Calculations on Ga₄AlN₅ (No. 82) with PET-MAD-S 1.6 (machine-learned potential) yield a modulus of rigidity (Hill average) of 115.3 GPa, a VRH-averaged elastic modulus E of 288.6 GPa, an elastic tensor component C11 of 317.9 GPa, an elastic tensor component C12 of 112.4 GPa, an elastic tensor component C13 of 148.8 GPa and an elastic tensor component C33 of 282.8 GPa. Calculations on a neutral Sn-on-I antisite defect in Sn₆As₃I₂Cl (No. 12) (36-atom supercell) with DFT-PBE yield an average outward displacement of the defect's nearest neighbors of -0.195 angstrom and a max. displacement of host atoms of 0.502 angstrom. Calculations on the neutral Si vacancy (site 4 of 5) in GeSi₅C₅Sn (No. 156) (36-atom supercell) with DFT-PBEsol yield an average outward displacement of the defect's nearest neighbors of 0.205 angstrom and a max. displacement of host atoms of 0.346 angstrom. Calculations on B replacing Be in BeBr₂ (No. 152) (1 in every 9 substituted) with DFT-PBE yield a substitution energy of 4.32 eV. Calculations on the (110) facet of Mg₂Si (No. 225) (11.2 Å slab) with DFT-PBE yield an EA of 3.71 eV. With DFT-PBE, we obtain for the (001) facet of t-LaNbO₄ (5.9 Å slab) a surface energy σ of 0.59 J m-2. Calculations on the (112̄0) facet of Si₂GeSn (No. 156) (6.2 Å layer with hydrogen surface passivation) with HSEsol yield an EA of 2.84 eV. With DFT-r2SCAN, we obtain for Mo substituting for Ti (site 1 of 3) in Ti3NbCN3 (R3m) (1 in 12) (remark: doubtful: it includes the strain energy of another functional's geometry) a substitution energy of 3.16 eV. With DFT-PBEsol, we obtain for the neutral Zr vacancy in Sr₂HfZrO₆ (No. 53) (40-atom supercell) a calculated highest occupied to lowest unoccupied eigenvalue gap of 0.000 eV. With DFT (LDA), we obtain for Sn₃S₂Se₄ (No. 8) a volume per atom of 23.6 Å3/atom. With DFT-r2SCAN, we obtain for the (101) facet of Zr₂Ir (No. 140) (8.5 Å slab) a surface energy σ of 1.85 J m-2. Calculations on P replacing S (site 3 of 4) in WMoS₄ (No. 164) (1 in every 32 substituted) with r2SCAN+D3(BJ) yield a substitution energy of 1.94 eV.